Computed values

- gaseous BF2(NH3), name: amminedifluoroboron: ωB97M-V without VV10//ωB97X-D3(BJ) magnitude of the dipole moment 5.71 D
- gaseous GaH3(PMe3): PBE0-D3(BJ) magnitude of the dipole moment 5.77 D, HOMO energy, E_HOMO -7.38 eV, theoretical H-L gap 6.89 eV, zero-point vibrational energy (ZPVE) 352.6 kJ/mol, S°(298 K) 399 J/(mol K), wavenumber of the strongest IR-active mode in the harmonic approximation 1902 cm⁻¹